When the reaction AlMe2(OiPr) → AlMe(OiPr)* + Me* (AlMe2(OiPr) = isopropoxodimethylaluminium) on bare Mo(110) (1.12 nm² cell) is calculated with rev-vdW-DF2//r2SCAN+rVV10 (remark: not checked against measurements), the reaction energy (from the separated reactants to the adsorbed products, with the surface annealed) is -3.04 eV.